HSE06 on r2SCAN+rVV10 geometries predicts that wz-AlN:Ca,Hf with 25% Ca and 25% Hf as percentages of all cation sites (stress-free, Al24Ca12Hf12N48 SQS supercell, one configuration) (remark: this method missed its lab check) has a calculated electronic band gap (counting any defect levels) of 2.70 eV. HSE06 on r2SCAN+rVV10 geometries gives layered hexagonal Al0.75Sc0.25N (layers constrained to be planar) doped with 18.8% Zn on the cation sublattice and charge-compensated by 6.25% vacancies on the N sublattice (stress-free, Al27Sc12Zn9N45 SQS supercell, one configuration) (remark: this method missed its lab check) a calculated electronic band gap (counting any defect levels) of 1.86 eV. HSE06 on r2SCAN+rVV10 geometries predicts that polar orthorhombic Hf0.5Zr0.5O2 (space group Pca2_1) with 6.25% of the cations replaced by Sc and 6.25% by Ta (unstressed, one Hf14Zr14Sc2Ta2O64 SQS, uniform polarization inversion, polar → tetragonal → reversed polar) has a calculated electronic band gap (at the transition state) of 5.52 eV. r2SCAN+rVV10 predicts that layered hexagonal (held flat) AlN with Zn on 25% of the cation sites and W on 8.33% of the cation sites (stress-free, one quasi-random Al32Zn12W4N48 cell) (remark: the same calculation in HSE06 missed its lab check; a structure wasn't relaxed in its final electronic state; an electronic state is unsure; a structure has almost no gap, so the k-mesh may be too coarse) has a calculated electronic band gap (counting any defect levels) of 0.00 eV. r2SCAN+rVV10 gives polar orthorhombic (Pca21) Hf0.5Zr0.5O2 with uncompensated vacancies on 1.56% of the O sites ((111) film at +2% biaxial strain, one quasi-random Hf16Zr16O63 cell) (remark: not checked against measurements) a calculated electronic band gap (counting any defect levels) of 1.80 eV. HSE06 predicts that P21/c monoclinic ZrO2 with cation-site La (12.5%) and anion-site F (6.25%) (stress-free, Zr28La4O60F4 SQS supercell, one configuration) (remark: not checked against measurements) has a calculated electronic band gap (counting any defect levels) of 5.54 eV. DD-PBE0 on r2SCAN+rVV10 geometries predicts that perovskite GdScO3 ((001) film at -3% biaxial strain, space group P21/m) (remark: not checked against measurements; 4f levels left out) has a calculated electronic band gap of 6.41 eV. HSE06 on r2SCAN+rVV10 geometries predicts that vacancy-compensated Hf-doped GaN in the layered hexagonal phase, kept flat, with 12.5% Hf and 4.17% vacancies per cation site (stress-free, Ga40Hf6N48 SQS supercell, one configuration) (remark: this method missed its lab check) has a calculated electronic band gap (counting any defect levels) of 2.73 eV. LDA gives perovskite SrTiO3 ((001) film clamped to the lattice of SrIrO3, space group Ima2) (remark: not checked against measurements; its symmetry isn't settled) a calculated electronic band gap of 2.10 eV. LDA predicts that antipolar Pbca-ZrO2 with 3.12% of the host cations replaced by magnesium and 1.56% of the oxygen sites left vacant to compensate (epitaxial constraint: polar phase (001), biaxial strain 0%, orientation of lowest energy for this phase, 1 SQS, Zr31MgO63) (remark: not checked against measurements) has a calculated electronic band gap (counting any defect levels) of 3.63 eV. G0W0@PBEsol on r2SCAN+rVV10 geometries gives rutile-phase TiO2 ((101) layer biaxially strained by -1%, P21/c space group) (remark: not checked against measurements) a calculated electronic band gap of 3.55 eV. HSE06 on r2SCAN+rVV10 geometries predicts that vacancy-compensated Ge-doped GaN in the layered hexagonal phase, kept flat, with 12.5% Ge and 4.17% vacancies per cation site (stress-free, Ga40Ge6N48 SQS supercell, one configuration) (remark: this method missed its lab check) has a calculated electronic band gap (counting any defect levels) of 2.51 eV. HSE06 on r2SCAN+rVV10 geometries predicts that wz-AlN:Ca,Ta with 8.33% Ca and 4.17% Ta as percentages of all cation sites (unstressed, one Al42Ca4Ta2N48 SQS, +P to −P along the lowest unconstrained path located, 48 f.u. switched) has a calculated electronic band gap (at the transition state) of 3.34 eV. HSE06 on r2SCAN+rVV10 geometries predicts that Hf0.5Zr0.5O2:Sc (Pca2₁, 6.25% cation-site substitution, 1.56% of O sites vacant for charge balance) (unstressed, one Hf15Zr15Sc2O63 SQS, +P to −P along the lowest unconstrained path located, 32 f.u. switched) has a calculated electronic band gap (at the transition state) of 5.49 eV. HSE06 on r2SCAN+rVV10 geometries predicts that wurtzite-structure AlN alloyed with In at 16.7% cation-site occupancy, In atoms filling entire columns along c (fully relaxed Al40In8N48 supercell) (remark: this method missed its lab check) has a calculated electronic band gap (counting any defect levels) of 4.28 eV. HSE06 on r2SCAN+rVV10 geometries predicts that TiO2 in the rutile structure with Al on 2 of the Ti sites and F on 2 of the O sites in 8 formula units (stress-free Cm structure, most stable atomic arrangement found) (remark: not checked against measurements) has a calculated electronic band gap of 3.88 eV. r2SCAN predicts that polar orthorhombic (Pca21) HfO2 with Ce on 9.38% of the cation sites (stress-free, one quasi-random Hf29Ce3O64 cell) (remark: not checked against measurements) has a calculated electronic band gap (counting any defect levels) of 2.30 eV. r2SCAN predicts that cubic rocksalt (B1) AlN with 50% erbium substitution on the cation sublattice (stress-free, Al24Er24N48 SQS supercell, one configuration) (remark: the same calculation in HSE06 missed its lab check; 4f levels left out) has a calculated electronic band gap (counting any defect levels) of 1.84 eV. HSE06 on r2SCAN+rVV10 geometries gives RP-phase Sr2TiO4 co-doped with 1 La and 1 Na at the Sr site per 4 f.u. (stress-free Cm structure, most stable atomic arrangement found) (remark: not checked against measurements) a calculated electronic band gap of 3.58 eV. HSE06 on r2SCAN+rVV10 geometries gives AgNbO3 (space group P21/c) a calculated electronic band gap of 3.07 eV. In experiments on AgNbO3 (phase not stated), the band gap is 2.86 eV. HSE06 on r2SCAN+rVV10 geometries gives monoclinic (P21/c) Hf0.5Zr0.5O2 with Ti on 6.25% of the cation sites (clamped to the polar phase's (001) plane at +2% biaxial strain, in its own lowest orientation, one quasi-random Hf15Zr15Ti2O64 cell) (remark: not checked against measurements) a calculated electronic band gap (counting any defect levels) of 4.65 eV. r2SCAN predicts that zincblende Ga0.75Sc0.25N with 12.5% In cation substitution (stress-free, Ga30Sc12In6N48 SQS supercell, one configuration) (remark: the same calculation in HSE06 missed its lab check) has a calculated electronic band gap (counting any defect levels) of 2.36 eV. HSE06 on r2SCAN+rVV10 geometries gives polar orthorhombic (Pca21) Hf0.5Zr0.5O2 with Ca on 6.25% of the cation sites and W on 6.25% of the cation sites (stress-free, one quasi-random Hf14Zr14Ca2W2O64 cell, uniform polarization reversal with the polar and spacer layers swapping roles) a calculated electronic band gap (at the transition state) of 4.05 eV. G0W0@PBEsol on r2SCAN+rVV10 geometries gives rutile-phase TiO2 ((100) film clamped to the lattice of SnO2, space group Pnn2) (remark: not checked against measurements) a calculated electronic band gap of 3.94 eV.